Computed values

With DFT-HSE06, we obtain for an O vacancy near the interface of amorphous Y2O3 on amorphous SiO2 (0.7 Å into the amorphous Y2O3 from interface 1, at a site bonded to 1 Si + 3 Y) (remark: one site in one model; shallow levels aren't counted; a nearby site is lower; a lower state of another sort isn't counted; a lower structure may be missing) a stable charge state at the VBM of amorphous Y2O3 of 2 e and a stable defect charge for the Fermi level at the bottom of the conduction band of amorphous Y2O3 of 0.00 e.